| crystal | functional | remark | result | experiment |
|---|---|---|---|---|
| Ni3Si in contact with Si(100), with interfacial Ti | r2SCAN with HSE06 band edges | this method failed its lab check | φBn 0.50 eV; φBp 0.62 eV | - |
| Gd3Si5 on ZnTe(001) | r2SCAN with HSE06 band edges | this method failed a lab check: a barrier's change between two contacts on one III–V crystal; this method failed a lab check: a barrier's change between two nitrides or other such compounds on Si or Ge; 4f levels left out | φBn 1.28 eV; φBp 0.68 eV | - |
| SiC(10−10) (4H type) with an Ag(111) overlayer | r2SCAN+rVV10 | this method failed its lab check | separation work 2.05 J/m^2; adhesion work (no more than twice the surface energy of the metal) 2.05 J/m^2; contact angle 49 ° | Ag on SiC: work of adhesion = 0.31 J/m² (ceramic, 1283 K, liquid metal with 4.8 at% Si, reaction-bonded SiC, sessile drop contact angle) |
| orthorhombic TiSi(001)/cubic InSb(110) | r2SCAN+rVV10 | - | smallest cross-interface atomic separation 2.69 Å; interface dipole -0.22 eV | - |